{"formula": "intermetallic Sm2Cd3Sn3", "sg": "Pmmm", "case": "(1 1 2) surface", "xc": "RPBE", "remark": "on (112), O next to Sm, H to Sm and Sn", "Ea(H2O(g) dissociative adsorption, RPBE) [eV]": 0.14, "ΔE‡(H2O* dissociation, RPBE) [eV]": 0.70, "transition-state energy ETS for dissociative adsorption of H2O with the RPBE functional [eV]": 0.144, "dissociative chemisorption energy of H2O with fragments on neighbouring sites at the RPBE level [eV]": -0.59}
{"formula": "LiTaSiO5", "sg": "C2/c", "xc": "DFT-r2SCAN", "net spin moment [Bohr magnetons per atom]": 0.0}
{"formula": "strontium calcium oxide Sr2CaO3", "sg": "Fddd", "xc": "DFT-r2SCAN", "V/N [Å³/atom]": 16}
{"formula": "manganese titanium oxide Mn2Ti3O8", "sg": "C2/m", "case": "(1 0 0) surface, atoms: as cut", "xc": "HSE06, as a correction to r²SCAN+U+rVV10", "HSE06 ionisation potential (IP) [eV]": 3.44, "HSE06 electron affinity [eV]": 0.37}
{"formula": "yttrium copper telluride YCuTe2", "sg": "P2/m", "xc": "r²SCAN+rVV10, without spin-orbit coupling, averaged at 300 K, over all directions", "average effective mass of holes [m_0]": 0.43}
{"formula": "zirconium copper silicide ZrCu2Si2", "sg": "I4/mmm", "case": "(0 0 1) surface, slab: large", "xc": "DFT-r2SCAN", "r²SCAN ΔE_ads(Cl) [eV]": -1.73, "OH adsorption energy using the regularized-restored SCAN (r²SCAN) functional [eV]": -0.49, "r²SCAN adsorption energy difference ΔE_Cl − ΔE_OH [eV]": -1.24}
{"formula": "Li2HgSiSe4", "sg": "I-42m", "xc": "DFT-r2SCAN", "calculated Eg (direct) [eV]": 1.74}
{"formula": "CuGePS", "sg": "Pca2_1", "xc": "DFT-r2SCAN", "calculated density [g cm⁻³]": 4.42, "ΔE vs. competing phases [meV per atom]": 7, "cohesive energy per atom [eV atom⁻¹]": 3.81}
{"formula": "intermetallic FePd2Au", "sg": "P4/mmm", "xc": "DFT-r2SCAN", "bulk modulus B [GPa]": 169}
{"formula": "siliceous ferrierite (SiO2)", "sg": "Immm", "xc": "DFT-r2SCAN", "enthalpy of formation [eV atom⁻¹]": -3.0, "observed": "SiO2 (alpha, P3121): formation enthalpy = -910.94 kJ/mol (298 K)"}
{"formula": "Pd2BiSb", "sg": "P-6m2", "xc": "r²SCAN+rVV10", "calculated density [g cm⁻³]": 10.58, "ΔE vs. competing phases [meV per atom]": 12, "cohesive energy per atom [eV atom⁻¹]": 3.92, "N(EF) [per eV per atom]": 0.44}
{"formula": "CuTa2S4", "sg": "Pmc21", "xc": "DFT-r2SCAN", "enthalpy of formation [eV atom⁻¹]": -1.1}
{"formula": "sodium indium sulfide NaInS2", "sg": "R-3m", "case": "neutral vacant S site", "xc": "r²SCAN+rVV10", "change in net magnetic moment per vacancy [μ_B]": 0.00}
{"formula": "intermetallic Ta2Nb6W", "sg": "P-1", "xc": "DFT-r2SCAN", "Wulff shape elongation": 1, "flatness of the equilibrium crystal habit": 1.02, "area fraction of the dominant facet family in the Wulff shape [%]": 15, "weighted surface energy γ̄ (Wulff shape) [J m⁻²]": 2.46, "formation energy at a particle size of 5 nm [eV atom⁻¹]": 0.345, "sphericity of the Wulff shape": 0.93}
{"formula": "ottemannite Sn2S3", "sg": "Pnma", "xc": "HSE06+D3", "calculated Eg (direct) [eV]": 1.10, "calculated band-gap energy (incl. SOC) [eV]": 1.05, "calculated density [g cm⁻³]": 4.97, "ΔE vs. competing phases [meV per atom]": 2, "observed": "band gap = 1.1 eV, density = 4.806 g/cm³ (ottemannite, calculated from X-ray cell)"}
{"formula": "CsNa6Au2", "sg": "P4/mmm", "xc": "r²SCAN+rVV10", "V/N [Å³/atom]": 33}
{"formula": "C15 YFe2", "sg": "Fd-3m", "xc": "BEEF-vdW", "calculated density [g cm⁻³]": 6.71, "ΔE vs. competing phases [meV per atom]": -10, "N(EF) [per eV per atom]": 1.15}
{"formula": "Ca2MgO3", "sg": "P-3m1", "xc": "DFT-r2SCAN", "calculated density [g cm⁻³]": 3.45, "ΔE vs. competing phases [meV per atom]": 80, "cohesive energy per atom [eV atom⁻¹]": 5.46}
{"formula": "pseudobrookite-type Sc2TiO5", "xc": "DFT-r2SCAN", "calculated density [g cm⁻³]": 3.62, "ΔE vs. competing phases [meV per atom]": 8, "cohesive energy per atom [eV atom⁻¹]": 7.01}
{"formula": "calcium aluminum nitride Ca3Al3N5", "sg": "P-1", "xc": "derived from HSE06, and from the study of self-trapping (r²SCAN, with the carrier's self-interaction removed), with any spin-orbit correction", "calculated energy gap, corrected for any spin-orbit coupling, minus the depth of the self-trapped hole (STH) state measured from the VBM [eV]": 3.04}
{"formula": "barium palladium arsenide Ba3PdAs2", "sg": "Pnma", "xc": "r²SCAN+rVV10", "shear modulus μ [GPa]": 20, "Young modulus [GPa]": 50}
{"formula": "LiGeSbO5", "sg": "Cc", "xc": "DFT-HSE06", "calculated bandgap [eV]": 4.3}
{"formula": "Sr(N3)2", "sg": "Fddd", "xc": "DFT-HSE06", "calculated bandgap [eV]": 5.0}
{"formula": "scandium hafnium nitride ScHf5N6", "sg": "R-3m", "case": "(10-14) surface, slab: large", "xc": "DFT-r2SCAN", "r²SCAN ΔE_ads(F) [eV]": -3.086}